{"compound": "ZrIr₂ deposited on 6H-SiC (0001)", "method": "r2SCAN with HSE06 band edges", "remark": "this method failed its lab check", "E_c − E_F at the interface [eV]": 1.43, "E_F − E_v at the interface [eV]": 1.48}
{"compound": "tetragonal MgF₂ (100) with a monoclinic YTaO₄ (010) overlayer", "method": "r2SCAN+rVV10", "work of separation per unit area [J m-2]": 1.43, "shortest nearest-neighbor distance across the interface [Å]": 2.08, "interfacial dipole energy [eV]": -0.73}
{"compound": "trigonal SnS₂ (0001) with an orthorhombic NiSi (011) overlayer", "method": "r2SCAN+rVV10", "shortest nearest-neighbor distance across the interface [Å]": 2.12, "interfacial dipole energy [eV]": -1.06}
{"compound": "Ta deposited on In₂AsP (001)", "method": "r2SCAN", "interfacial energy [J m-2]": -0.50}
{"compound": "cubic Pt (100) with a trigonal La₂O₃ (0001) overlayer", "method": "r2SCAN+rVV10", "remark": "an idealized interface; this method failed its lab check", "relaxed-ion interfacial 1/C [m²/F]": 0.5, "excess equivalent oxide thickness Δt_eq with ions relaxed in the field [Å]": 0.2}
{"compound": "Ta₅Si₃ deposited on Si (100), with segregated H", "method": "r2SCAN", "interfacial energy [J m-2]": 1.56}
{"compound": "1L ZrSe₂ in contact with Td-WTe₂", "method": "r2SCAN+rVV10", "ideal work of separation (unrelaxed) [J m-2]": 0.262, "out-of-plane spacing between the 2D layer and the electrode [Å]": 3.391, "WF of the contact [eV]": 4.515, "shift of the vacuum level caused by the 2D overlayer [eV]": 0.666}
{"compound": "cubic MgO (100) with a cubic VRh₃ (100) overlayer", "method": "r2SCAN+rVV10", "remark": "this method failed a lab check: work of separation", "work of separation per unit area [J m-2]": 1.12}
{"compound": "Ag (111)/wolframite-type ZnWO₄ (010) interface", "method": "r2SCAN+rVV10", "vertical distance across the interface [Å]": 2.46}
{"compound": "C2/c Nb2O5(100) on Cmcm MgTi2O5(001)", "method": "r2SCAN+rVV10", "work of separation per unit area [J m-2]": 1.26, "shortest nearest-neighbor distance across the interface [Å]": 2.01, "interfacial dipole energy [eV]": 2.30}
{"compound": "orthorhombic Ag₃Sn (100)/orthorhombic YCuS₂ (100) interface", "method": "r2SCAN+rVV10 with HSE06 band edges", "remark": "this method failed a lab check: a barrier's change between two metals on one substrate", "E_c − E_F at the interface [eV]": 0.85, "E_F − E_v at the interface [eV]": 1.80}
{"compound": "HfW/amorphous Al₂O₃", "method": "r2SCAN with HSE06 band edges", "remark": "a learned potential made the glass; doubtful", "E_F − E_v at the interface [eV]": 4.579}
{"compound": "rhombohedral LiCoO₂ (0001) with a cubic ScPd₃ (111) overlayer", "method": "r2SCAN+rVV10", "remark": "this method failed a lab check: work of separation", "work of separation per unit area [J m-2]": 1.48}
{"compound": "ScSi deposited on CdS (10-10)", "method": "r2SCAN with HSE06 band edges", "remark": "this method failed a lab check: a barrier's change between two contacts on one III–V crystal; this method failed a lab check: a barrier's change between two nitrides or other such compounds on Si or Ge", "E_c − E_F at the interface [eV]": -0.15, "E_F − E_v at the interface [eV]": 2.31}
{"compound": "Si→Al substitution at the CoSi₂(001)/Si(001) interface (7-fold coordination model)", "system": "0.84×10¹⁴ per cm²", "method": "r2SCAN", "remark": "another sort of site lies lower; an idealized interface; this method failed its lab check", "change in electron barrier height upon doping [eV]": 0.02}
{"compound": "F as an interstitial at the interface of C54-TiSi2(111) on Si(001)", "system": "1.12×10¹⁴ per cm²", "method": "r2SCAN", "remark": "another sort of site lies lower; an idealized interface; this method failed its lab check", "energy of segregation from the silicon interior to the interface [eV]": -1.99, "segregation energy from bulk C54-TiSi₂ [eV]": -3.25, "partition energy between C54-TiSi₂ and Si (E in C54-TiSi₂ minus E in Si) [eV]": 1.25, "change in electron barrier height upon doping [eV]": 0.03}